Computed values

formula & case & method & remark & binding energy of occupied level 4 (counted from the highest, with levels of like energy grouped) [eV] & binding energy of occupied level 5 (counted from the highest, with levels of like energy grouped) [eV] \\
\hline
gaseous ClF & name: chlorine monofluoride & G0W0@ωB97X-D3(BJ)//ωB97X-D3(BJ) & not checked against measurements & 26.6 & 38.7 \\